Within PBE0-D3(BJ)//ωB97X-D3(BJ), the gas-phase dissociative electron attachment e⁻ + CH2Br2 → CHBr2 + H⁻ (remark: not checked against measurements) is found to have a thermochemical threshold energy at 0 K of 3.37 eV.
the reaction 1/2 [RuF5]2(g) + 5/2 CH3CH2OH(g) → Ru(s) + 5/2 CH3CHO(g) + 5 HF(g) was studied in rev-vdW-DF2 (remark: this method missed its lab check, putting depositions too far uphill), where its electronic reaction energy equals -1.27 eV, its reaction free energy with each gas at 1 bar (200 °C) equals -4.77 eV, its reaction free energy with each gas at 1 bar (300 °C) equals -5.42 eV and its reaction free energy with each gas at 1 bar (400 °C) equals -6.07 eV.